We ran PBEsol on HSE06 geometries on gallium on the silicon site (Ga_Si) in β-silicon carbide (3C polytype, charge 0, spin 1/2, about C3v symmetry, nucleus: Si with 4 C at 1.86 to 1.90 Å, 1.86 Å from the atom with the most spin, mean of 3 alike) and found that its ∫(ρ↑ − ρ↓) dV over the atom's Voronoi cell is 0.005 electrons.